{"formula": "SrMo2O4(AsO4)2", "sg": "P21/c, No. 14", "case": "window: 770 1250", "xc": "r2SCAN meta-GGA", "ν of the strongest IR band within 770–1250 cm⁻¹ [cm⁻¹]": 770, "integrated intensity of the strongest infrared band in the 770–1250 cm⁻¹ region [km/mol per formula unit]": 3257, "summed intensity of all IR-active modes within 770–1250 cm⁻¹ per unit volume [km/mol per Å³]": 30.27, "fraction of the full-spectrum IR intensity in the strongest line between 770 and 1250 cm⁻¹ [%]": 23, "ω_max(Γ) without LO-TO splitting [cm⁻¹]": 1000}
{"formula": "ZrSi2O6", "sg": "C2/c, No. 15", "xc": "r2SCAN meta-GGA", "remark": "with a line 89% as strong at 994 cm⁻¹", "ν of the strongest IR band within 770–1250 cm⁻¹ [cm⁻¹]": 824}